Relaxed structures from a DFT study of these cases:
- MoO2Cl2 adsorbed on a full inhibitor layer of butyltrihydroxysilane (bound by Si(nBu)(OH)3 → SiC4H11O3* + ½ H2; 5.2 per nm²) on bare Mo(110)
- the reaction [C4H11O3Si]H* + MoO2Cl2 → [C4H11O3Si]MoO2Cl* + HCl at a full inhibitor layer of butyltrihydroxysilane (bound by Si(nBu)(OH)3 → SiC4H11O3* + ½ H2; 5.2 per nm²) on bare Mo(110)
- the reaction MoO2Cl2 → MoO2Cl* + Cl* at a full inhibitor layer of butyltrihydroxysilane (bound by Si(nBu)(OH)3 → SiC4H11O3* + ½ H2; 5.2 per nm²) on bare Mo(110)
- MoO2Cl2 adsorbed on a full inhibitor layer of butyltrihydroxysilane (bound by Si(nBu)(OH)3 → SiC4H11O3* + ½ H2; 5.2 per nm²), less one molecule per cell, on bare Mo(110)
- the reaction [C4H10O3Si]H* + MoO2Cl2 → [C4H10O3Si]MoOCl2(OH)* at a full inhibitor layer of butyltrihydroxysilane (bound by Si(nBu)(OH)3 → SiC4H11O3* + ½ H2; 5.2 per nm²), less one molecule per cell, on bare Mo(110)
- the reaction MoO2Cl2 → MoO2Cl2* (between the inhibitors) at a full inhibitor layer of butyltrihydroxysilane (bound by Si(nBu)(OH)3 → SiC4H11O3* + ½ H2; 5.2 per nm²), less one molecule per cell, on bare Mo(110)

They can include metastable forms and reference structures, such as a clean host or a free molecule. Learned potentials proposed many of the starting structures, and made any amorphous part.

A slab (C32Cl2H88Mo89O26Si8), relaxed in r2SCAN+rVV10 with the first 44 atoms held:
245
Lattice="12.9631 0 0 -6.1003 11.8623 0 0 0 32.5" pbc="T T F"
Mo 6.482 0 6
Mo 9.15 0.539 6
Mo 11.819 1.078 6
Mo 1.525 1.618 6
Mo 4.194 2.157 6
Mo 6.863 2.696 6
Mo 9.532 3.235 6
Mo -0.762 3.774 6
Mo 1.906 4.314 6
Mo 4.575 4.853 6
Mo 7.244 5.392 6
Mo -3.05 5.931 6
Mo -0.381 6.47 6
Mo 2.288 7.01 6
Mo 4.957 7.549 6
Mo 7.625 8.088 6
Mo -2.669 8.627 6
Mo 0 9.166 6
Mo 2.669 9.706 6
Mo 5.338 10.245 6
Mo -4.957 10.784 6
Mo -2.288 11.323 6
Mo 0 0 8.223
Mo 2.669 0.539 8.223
Mo 5.338 1.078 8.223
Mo 8.007 1.618 8.223
Mo 10.676 2.157 8.223
Mo 0.381 2.696 8.223
Mo 3.05 3.235 8.223
Mo 5.719 3.774 8.223
Mo 8.388 4.314 8.223
Mo -1.906 4.853 8.223
Mo 0.763 5.392 8.223
Mo 3.431 5.931 8.223
Mo 6.1 6.47 8.223
Mo 8.769 7.01 8.223
Mo -1.525 7.549 8.223
Mo 1.144 8.088 8.223
Mo 3.813 8.627 8.223
Mo 6.482 9.166 8.223
Mo -3.813 9.706 8.223
Mo -1.144 10.245 8.223
Mo 1.525 10.784 8.223
Mo 4.194 11.323 8.223
Mo 9.142 0.534 10.434
Mo 11.805 1.071 10.449
Mo 4.198 2.164 10.435
Mo 6.864 2.702 10.424
Mo 1.918 4.336 10.448
Mo 2.298 7.013 10.444
Mo -2.676 8.619 10.448
Mo -0.005 9.153 10.445
Mo -4.967 10.778 10.445
Mo -2.305 11.311 10.437
Mo 1.516 1.616 10.454
Mo 9.533 3.23 10.462
Mo -0.754 3.766 10.455
Mo 4.589 4.875 10.465
Mo 7.254 5.4 10.455
Mo -3.042 5.933 10.455
Mo -0.376 6.469 10.475
Mo 4.958 7.558 10.46
Mo 7.629 8.086 10.457
Mo 2.67 9.707 10.465
Mo 5.338 10.248 10.468
Mo 0.373 11.851 10.455
Mo -0.012 0.027 12.643
Mo 2.64 0.527 12.577
Mo 5.32 1.085 12.559
Mo 7.988 1.613 12.612
Mo 10.654 2.147 12.619
Mo 0.407 2.687 12.585
Mo 3.073 3.231 12.562
Mo 5.741 3.778 12.631
Mo 8.39 4.299 12.604
Mo -1.897 4.826 12.623
Mo 0.824 5.405 12.607
Mo 6.159 6.505 12.65
Mo 1.159 8.122 12.62
Mo 3.768 8.605 12.63
Mo 6.462 9.2 12.634
Mo -3.844 9.687 12.633
Mo -1.205 10.212 12.618
Mo 1.469 10.815 12.614
Mo 3.487 5.923 12.674
Mo 8.801 7.03 12.655
Mo -1.481 7.5 12.661
Mo 4.179 11.327 12.651
O 7.961 1.62 14.703
O 5.601 3.77 14.731
O -1.311 10.283 14.677
O 4.225 11.155 14.729
O -0.041 0.086 14.78
O 5.332 1.036 14.83
O 3.197 3.109 14.751
O -1.909 4.772 14.752
O 3.869 5.703 14.848
O 6.317 6.455 14.776
O -1.106 7.299 14.814
O 1.042 8.401 14.809
O 2.512 0.538 14.882
O 10.509 2.348 14.935
H 4.212 3.263 14.895
O 8.534 4.186 14.9
O 6.283 9.438 14.933
O -3.771 9.703 14.888
H 3.748 9.817 14.94
H 7.784 0.113 15.003
H 5.99 1.736 15.021
H 10.978 3.242 14.983
H 9.292 4.803 15.029
O 0.667 5.338 14.975
H 7.667 6.772 15.012
O 8.662 7.114 14.955
H 0.08 8.024 14.957
O 3.582 8.78 14.992
H -2.81 10.039 14.961
O 1.189 11.096 14.958
H -4.402 11.841 14.986
H 0.123 1.717 15.111
O 0.718 2.527 15.102
H 0.776 4.374 15.118
H 5.772 8.653 15.193
Si 8.938 2.644 15.437
Si 5.403 5.259 15.37
Si -0.906 5.813 15.439
Si 5.697 10.977 15.405
Si -0.399 11.363 15.42
Si 2.261 2.04 15.528
H 3.342 6.222 15.511
Si -3.949 8.406 15.934
Si 2.253 8.442 15.906
H -1.815 8.097 16.019
H 1.694 6.292 16.092
O 2.365 6.893 16.481
O -2.515 8.287 16.682
H 2.376 10.568 17.053
H -1.953 11.53 17.143
H 11.706 1.52 17.166
C 5.599 5.059 17.204
H 6.855 8.645 17.22
C 5.442 11.213 17.236
C -0.872 11.328 17.21
C 2.626 2.113 17.33
C 8.671 2.514 17.259
H 6.684 4.893 17.305
C -1.048 5.727 17.282
H 3.718 2.007 17.402
H 7.577 2.499 17.353
H 2.528 4.284 17.44
C 7.926 8.609 17.414
C 2.098 9.558 17.368
H 4.358 11.166 17.378
H 5.145 4.102 17.493
H -2.124 5.829 17.465
H 9 1.516 17.581
H -0.796 4.701 17.585
H 1.032 9.622 17.607
H -0.834 10.291 17.562
H -4.847 10.743 17.618
H -0.307 7.724 17.714
H 0.174 0.712 17.772
C 12.043 0.689 17.8
H 8.983 4.58 17.817
H 5.46 7.14 17.8
H 5.853 10.4 17.836
H 2.221 1.248 17.867
H 5.753 1.448 17.906
C 2.194 3.412 18.021
H 1.1 3.462 18.049
H 8.106 7.707 18.015
C 5.842 0.405 18.243
H 10.315 3.524 18.234
C 9.224 3.579 18.201
C 5.171 6.153 18.18
C -0.314 6.731 18.177
C -4.579 9.852 18.197
H 6.917 0.218 18.342
H 4.081 6.174 18.259
H 0.732 6.437 18.295
H -3.486 9.856 18.266
H 3.925 9.072 18.454
C 2.851 9.178 18.648
H 2.512 8.201 19.006
C 11.578 0.925 19.235
H 10.492 1.069 19.237
H -0.857 3.036 19.335
H 2.927 11.211 19.327
C 2.747 3.515 19.439
H 3.84 3.568 19.383
H -2.01 7.161 19.405
H 4.099 0.461 19.504
H 6.881 5.967 19.46
C -0.967 6.855 19.547
C 5.171 0.265 19.605
C 8.659 3.449 19.611
H 7.568 3.534 19.555
C 5.789 5.956 19.561
H 6.737 9.777 19.597
C 7.818 9.957 19.611
H 2.42 5.647 19.69
C 2.63 10.234 19.729
H 11.765 0.029 19.833
C -0.707 2.111 19.901
H 5.533 4.954 19.926
H 1.554 10.309 19.927
H -0.851 11.083 19.931
H 0.371 1.946 19.977
H 8.859 2.439 19.988
H 2.525 2.59 19.981
H -0.996 5.867 20.021
H -0.228 8.837 19.986
H -5.009 10.98 19.969
C 2.204 4.709 20.209
H 9.064 5.497 20.204
H 5.624 8.004 20.235
H 1.12 4.636 20.327
H 8.378 7.957 20.276
H 5.671 2.229 20.372
C -0.256 7.847 20.452
C 9.213 4.481 20.581
C 5.353 7.002 20.572
H 0.777 7.542 20.643
C -4.483 9 20.591
C 5.761 1.179 20.667
H 10.285 4.343 20.731
H 4.27 6.984 20.712
H -3.415 9.219 20.68
H 6.823 0.971 20.823
H -1.089 2.275 20.91
H 4.455 9.949 20.874
C 3.374 9.976 21.029
H 2.639 4.769 21.208
O 2.382 0.597 21.416
H -0.757 7.949 21.416
H 5.82 6.844 21.545
H 3.078 9.022 21.472
H 5.244 1.058 21.619
H 8.729 4.414 21.556
H 8.034 9.083 21.584
H 3.172 10.76 21.761
O 6.722 11.658 22.282
Mo 1.297 0.574 22.722
Cl 0.872 2.711 23.378
Cl -3.854 11.375 24.487

A slab (C32Cl2H88Mo89O26Si8), relaxed in r2SCAN+rVV10 with the first 44 atoms held:
245
Lattice="12.9631 0 0 -6.1003 11.8623 0 0 0 32.5" pbc="T T F"
Mo 6.482 0 6
Mo 9.15 0.539 6
Mo 11.819 1.078 6
Mo 1.525 1.618 6
Mo 4.194 2.157 6
Mo 6.863 2.696 6
Mo 9.532 3.235 6
Mo -0.762 3.774 6
Mo 1.906 4.314 6
Mo 4.575 4.853 6
Mo 7.244 5.392 6
Mo -3.05 5.931 6
Mo -0.381 6.47 6
Mo 2.288 7.01 6
Mo 4.957 7.549 6
Mo 7.625 8.088 6
Mo -2.669 8.627 6
Mo 0 9.166 6
Mo 2.669 9.706 6
Mo 5.338 10.245 6
Mo -4.957 10.784 6
Mo -2.288 11.323 6
Mo 0 0 8.223
Mo 2.669 0.539 8.223
Mo 5.338 1.078 8.223
Mo 8.007 1.618 8.223
Mo 10.676 2.157 8.223
Mo 0.381 2.696 8.223
Mo 3.05 3.235 8.223
Mo 5.719 3.774 8.223
Mo 8.388 4.314 8.223
Mo -1.906 4.853 8.223
Mo 0.763 5.392 8.223
Mo 3.431 5.931 8.223
Mo 6.1 6.47 8.223
Mo 8.769 7.01 8.223
Mo -1.525 7.549 8.223
Mo 1.144 8.088 8.223
Mo 3.813 8.627 8.223
Mo 6.482 9.166 8.223
Mo -3.813 9.706 8.223
Mo -1.144 10.245 8.223
Mo 1.525 10.784 8.223
Mo 4.194 11.323 8.223
Mo 9.143 0.534 10.438
Mo 11.81 1.08 10.443
Mo 4.195 2.157 10.432
Mo 6.864 2.702 10.43
Mo 1.918 4.324 10.446
Mo 7.257 5.408 10.447
Mo -2.678 8.621 10.448
Mo -0.004 9.148 10.446
Mo -4.968 10.776 10.443
Mo -2.302 11.309 10.433
Mo 1.521 1.617 10.451
Mo 9.535 3.236 10.46
Mo -0.755 3.772 10.45
Mo 4.587 4.87 10.464
Mo -3.041 5.941 10.457
Mo -0.376 6.471 10.476
Mo 2.305 7.016 10.454
Mo 4.962 7.558 10.455
Mo 7.626 8.086 10.461
Mo 2.664 9.701 10.459
Mo 5.328 10.24 10.474
Mo 0.37 11.85 10.457
Mo -0.014 0.027 12.628
Mo 2.655 0.531 12.572
Mo 5.317 1.073 12.568
Mo 7.992 1.619 12.596
Mo 10.652 2.163 12.621
Mo 0.404 2.681 12.589
Mo 3.072 3.215 12.6
Mo 5.751 3.784 12.572
Mo 8.397 4.322 12.605
Mo -1.901 4.829 12.629
Mo 0.814 5.388 12.608
Mo 3.489 5.92 12.634
Mo 1.182 8.113 12.633
Mo 6.447 9.198 12.63
Mo -3.85 9.695 12.628
Mo -1.202 10.204 12.616
Mo 1.463 10.807 12.616
Mo 4.17 11.336 12.599
Mo 6.136 6.508 12.664
Mo 8.784 7.039 12.655
Mo -1.469 7.504 12.677
Mo 3.77 8.612 12.708
O 12.891 0.105 14.734
O 7.934 1.64 14.707
O -1.321 10.271 14.676
O 2.575 0.579 14.831
O 3.118 3.148 14.765
O 5.689 3.799 14.823
O -1.901 4.787 14.755
O 6.193 6.465 14.797
O -1.051 7.288 14.787
O 1.177 8.353 14.808
O 5.444 1.045 14.854
H 6.321 1.525 14.922
O 8.545 4.225 14.88
H 3.292 4.607 14.945
O 0.677 5.281 14.882
O 3.727 5.532 14.927
O 3.679 8.713 14.853
O 6.25 9.413 14.941
O -3.792 9.752 14.938
H 3.805 10.258 14.908
O 1.189 11.062 14.948
O 4.231 11.183 14.852
H 7.805 0.049 15.023
H 0.052 1.638 15.014
O 10.475 2.356 14.959
O 0.61 2.486 14.971
H 4.927 3.19 14.97
H 10.965 3.237 15.01
H 0.746 4.321 15.046
H 9.341 4.804 14.997
H 7.642 6.831 15.04
O 8.608 7.156 14.955
H 0.245 8.021 15.017
H -2.804 10.025 14.972
H 5.554 8.739 15.11
H -4.121 11.697 15.053
Si 8.903 2.681 15.439
Si -0.842 5.807 15.421
Si 5.776 10.959 15.44
Si -0.401 11.34 15.423
Si 2.165 2.067 15.456
Si 5.31 5.315 15.461
H -1.794 8.062 15.925
Si 2.448 8.426 15.885
Si -3.943 8.417 15.959
H 2.747 6.29 16.079
O -2.476 8.27 16.611
O 2.51 7.016 16.684
H 2.753 10.634 16.938
C 8.55 2.615 17.246
C -0.868 11.29 17.213
H -1.962 11.413 17.154
H -0.715 1.438 17.271
C 2.341 2.011 17.29
H 7.456 2.71 17.282
C 5.51 5.082 17.287
C -0.996 5.747 17.263
H 6.936 8.74 17.328
C 2.316 9.682 17.259
C 5.853 11.138 17.272
H 6.589 4.889 17.395
H -2.074 5.866 17.427
H 1.254 9.9 17.406
H 3.393 1.758 17.48
H 5.031 4.123 17.542
H 2.482 4.166 17.547
C 7.987 8.508 17.488
H 6.867 10.831 17.538
H 8.754 1.603 17.615
H -0.766 4.727 17.596
H -0.204 7.739 17.632
H -0.748 10.268 17.592
H 1.762 1.175 17.704
H 10.666 0.936 17.808
H 5.638 1.464 17.819
H 8.978 4.663 17.788
H 5.195 10.418 17.769
C 11.726 0.674 17.862
H 0.911 3.5 17.929
H 8.014 7.486 17.896
C 1.986 3.308 18.023
H 5.517 7.119 18.017
C -0.258 6.767 18.137
H -4.278 10.479 18.063
C 5.792 0.445 18.201
H 10.25 3.539 18.214
C 9.163 3.653 18.179
H 4.001 6.295 18.244
H 6.877 0.326 18.297
C 5.081 6.151 18.292
H 0.776 6.452 18.283
H 3.957 8.983 18.517
C -4.335 9.474 18.503
C 2.905 9.275 18.615
H -3.294 9.184 18.669
H 2.394 8.381 18.985
H 3.239 11.311 19.226
H 0.319 0.533 19.336
C 12.204 0.736 19.311
H -1.973 7.316 19.289
H -0.66 2.905 19.439
H 4.066 0.472 19.486
C 2.37 3.278 19.498
H 7.503 3.695 19.529
C -0.95 6.97 19.478
C 5.15 0.328 19.58
H 3.449 3.099 19.578
C 8.588 3.555 19.586
C 2.777 10.402 19.638
H 2.434 5.428 19.735
C 5.494 5.804 19.717
H 6.826 9.627 19.685
H 6.585 5.702 19.764
C 7.906 9.543 19.846
H 1.714 10.639 19.763
H -0.077 8.914 19.855
H -0.822 11.166 19.947
H 5.648 11.782 19.879
C -1.056 2.054 20.003
H 1.888 2.419 19.98
H 8.729 2.534 19.961
H 5.089 4.819 19.977
H -1.046 6.005 19.989
H 10.831 2.198 20.107
H 5.622 2.343 20.231
C 1.999 4.557 20.232
H 9.12 5.575 20.157
H 0.915 4.697 20.252
H 7.911 7.413 20.283
C -0.22 7.96 20.372
H -4.761 10.459 20.359
H 5.434 7.823 20.493
C 5.723 1.313 20.586
C 9.196 4.559 20.551
H 0.77 7.586 20.647
H 6.788 1.129 20.748
H 10.255 4.356 20.716
C 5.029 6.838 20.73
H 3.94 6.923 20.731
C 8.213 8.355 20.744
H 4.467 9.908 20.915
H -0.619 2.086 21.003
H -3.679 8.296 20.954
C 3.392 10.087 20.993
H 2.351 4.544 21.264
H -0.769 8.16 21.294
H 2.94 9.195 21.431
H 5.217 1.24 21.55
H 8.697 4.54 21.522
H 5.348 6.584 21.742
H 7.686 8.435 21.697
H 3.252 10.912 21.695
O 6.824 11.458 22.299
Cl -2.909 11.084 22.469
Cl 1.465 2.334 23.233
Mo 1.245 0.068 23.297
O -5.105 11.39 24.872

A slab (C32H88Mo88O24Si8), relaxed in r2SCAN+rVV10 with the first 44 atoms held:
240
Lattice="12.9631 0 0 -6.1003 11.8623 0 0 0 30" pbc="T T F"
Mo 6.482 0 6
Mo 9.15 0.539 6
Mo 11.819 1.078 6
Mo 1.525 1.618 6
Mo 4.194 2.157 6
Mo 6.863 2.696 6
Mo 9.532 3.235 6
Mo -0.762 3.774 6
Mo 1.906 4.314 6
Mo 4.575 4.853 6
Mo 7.244 5.392 6
Mo -3.05 5.931 6
Mo -0.381 6.47 6
Mo 2.288 7.01 6
Mo 4.957 7.549 6
Mo 7.625 8.088 6
Mo -2.669 8.627 6
Mo 0 9.166 6
Mo 2.669 9.706 6
Mo 5.338 10.245 6
Mo -4.957 10.784 6
Mo -2.288 11.323 6
Mo 0 0 8.223
Mo 2.669 0.539 8.223
Mo 5.338 1.078 8.223
Mo 8.007 1.618 8.223
Mo 10.676 2.157 8.223
Mo 0.381 2.696 8.223
Mo 3.05 3.235 8.223
Mo 5.719 3.774 8.223
Mo 8.388 4.314 8.223
Mo -1.906 4.853 8.223
Mo 0.763 5.392 8.223
Mo 3.431 5.931 8.223
Mo 6.1 6.47 8.223
Mo 8.769 7.01 8.223
Mo -1.525 7.549 8.223
Mo 1.144 8.088 8.223
Mo 3.813 8.627 8.223
Mo 6.482 9.166 8.223
Mo -3.813 9.706 8.223
Mo -1.144 10.245 8.223
Mo 1.525 10.784 8.223
Mo 4.194 11.323 8.223
Mo 9.143 0.534 10.439
Mo 11.809 1.08 10.444
Mo 4.196 2.157 10.433
Mo 6.864 2.702 10.432
Mo 1.918 4.325 10.447
Mo 7.258 5.408 10.449
Mo -0.005 9.148 10.447
Mo -4.968 10.777 10.445
Mo -2.302 11.309 10.434
Mo 1.521 1.618 10.451
Mo 9.535 3.236 10.461
Mo -0.755 3.771 10.451
Mo 4.588 4.871 10.465
Mo -3.042 5.941 10.459
Mo -0.376 6.471 10.478
Mo 2.305 7.016 10.456
Mo 4.963 7.559 10.456
Mo 7.626 8.086 10.464
Mo -2.678 8.62 10.451
Mo 2.664 9.702 10.46
Mo 5.329 10.24 10.475
Mo 0.37 11.85 10.457
Mo -0.014 0.027 12.626
Mo 2.655 0.531 12.571
Mo 5.316 1.073 12.568
Mo 7.992 1.618 12.595
Mo 10.653 2.162 12.62
Mo 0.402 2.681 12.588
Mo 3.072 3.216 12.597
Mo 5.751 3.785 12.572
Mo 8.397 4.321 12.607
Mo -1.902 4.828 12.629
Mo 0.813 5.389 12.607
Mo 3.489 5.922 12.633
Mo 1.181 8.114 12.633
Mo 6.447 9.197 12.632
Mo -3.85 9.695 12.631
Mo -1.202 10.204 12.615
Mo 1.463 10.805 12.615
Mo 4.17 11.336 12.6
Mo 6.137 6.509 12.664
Mo 8.784 7.039 12.658
Mo -1.47 7.504 12.678
Mo 3.77 8.612 12.705
O 12.896 0.107 14.746
O 7.93 1.635 14.715
O -1.323 10.268 14.683
O 2.577 0.578 14.838
O 3.122 3.152 14.772
O 5.687 3.796 14.829
O -1.905 4.782 14.763
O 6.193 6.47 14.807
O -1.054 7.291 14.806
O 1.174 8.349 14.815
O 5.442 1.046 14.865
H 6.322 1.525 14.924
O 8.545 4.226 14.893
H 3.29 4.609 14.946
O 0.677 5.28 14.892
O 3.725 5.534 14.936
O 3.683 8.713 14.867
H 3.805 10.256 14.912
O 4.228 11.184 14.862
H 7.802 0.054 15.023
H 0.053 1.634 15.013
O 10.475 2.352 14.975
O 0.607 2.486 14.984
H 4.917 3.193 14.965
H 10.962 3.237 15.014
H 0.738 4.315 15.038
H 9.348 4.798 14.999
O 8.601 7.165 14.983
H 0.24 8.017 15.021
O 6.251 9.411 14.959
O -3.789 9.759 14.957
H -2.797 10.029 14.979
O 1.191 11.06 14.962
H -4.134 11.704 15.046
H 7.633 6.842 15.054
H 5.544 8.744 15.112
Si 2.164 2.068 15.448
Si 8.902 2.679 15.436
Si -0.844 5.803 15.42
Si 5.775 10.959 15.438
Si -0.401 11.34 15.418
Si 5.31 5.314 15.454
H -1.798 8.048 15.942
Si 2.446 8.421 15.883
Si -3.939 8.428 15.973
H 2.751 6.29 16.089
O -2.475 8.268 16.634
O 2.511 7.015 16.695
H 2.747 10.626 16.944
C 8.545 2.606 17.248
C -0.874 11.285 17.213
H -1.967 11.411 17.151
H -0.723 1.437 17.287
C 2.342 2.012 17.285
H 7.451 2.702 17.285
C 5.509 5.076 17.285
C -1 5.736 17.265
C 2.307 9.675 17.263
C 5.851 11.138 17.276
H 6.587 4.876 17.392
H -2.076 5.862 17.428
H 6.948 8.76 17.364
H 1.245 9.894 17.407
H 3.395 1.759 17.472
H 5.024 4.12 17.539
H 2.489 4.166 17.539
C 8.001 8.532 17.52
H 6.867 10.836 17.537
H 8.749 1.592 17.612
H -0.776 4.712 17.594
H -0.204 7.722 17.642
H -0.757 10.26 17.584
H 1.762 1.177 17.698
H 10.658 0.93 17.82
H 5.631 1.452 17.838
H 8.971 4.651 17.799
H 5.196 10.412 17.77
C 11.718 0.669 17.873
H 0.918 3.505 17.923
H 8.033 7.508 17.923
C 1.992 3.31 18.016
H 5.531 7.112 18.013
C -0.256 6.747 18.141
H -4.277 10.506 18.103
C 5.784 0.43 18.211
H 10.246 3.53 18.217
C 9.158 3.639 18.186
H 4.009 6.299 18.241
H 6.869 0.31 18.308
C 5.089 6.147 18.289
H 0.78 6.432 18.278
H 3.946 8.979 18.524
C -4.317 9.496 18.534
C 2.891 9.265 18.619
H -3.271 9.212 18.681
H 2.384 8.366 18.984
H 3.216 11.298 19.238
H 0.312 0.517 19.339
C 12.199 0.725 19.321
H -1.961 7.297 19.304
H 4.055 0.452 19.485
H -0.653 2.891 19.457
C 2.379 3.275 19.489
H 7.501 3.669 19.538
C -0.939 6.943 19.487
C 5.137 0.3 19.586
H 3.46 3.104 19.562
C 8.586 3.536 19.594
C 2.754 10.388 19.644
H 2.444 5.423 19.741
C 5.499 5.801 19.715
H 6.866 9.657 19.745
H 6.589 5.694 19.763
H 1.689 10.623 19.764
H -0.062 8.882 19.878
C 7.947 9.55 19.892
H -0.839 11.132 19.941
H 5.632 11.768 19.881
C -1.05 2.042 20.021
H 1.904 2.409 19.965
H 8.735 2.515 19.967
H 5.089 4.817 19.976
H -1.039 5.975 19.991
H 10.839 2.194 20.131
C 2.004 4.55 20.229
H 0.92 4.693 20.238
H 9.108 5.559 20.163
H 5.606 2.305 20.266
H 7.915 7.411 20.268
C -0.201 7.924 20.386
H -4.692 10.451 20.425
H 5.445 7.821 20.482
C 5.709 1.271 20.607
C 9.187 4.545 20.56
H 0.792 7.547 20.648
H 10.249 4.349 20.726
C 5.036 6.838 20.725
H 3.948 6.929 20.723
H 6.775 1.089 20.766
C 8.238 8.332 20.756
H 4.431 9.877 20.923
H -0.607 2.072 21.019
H -3.653 8.245 20.953
C 3.359 10.07 21.003
H 2.349 4.535 21.265
H -0.741 8.114 21.316
H 2.899 9.181 21.44
H 8.686 4.525 21.531
H 5.207 1.187 21.572
H 5.353 6.588 21.74
H 7.721 8.387 21.716
H 3.222 10.897 21.704
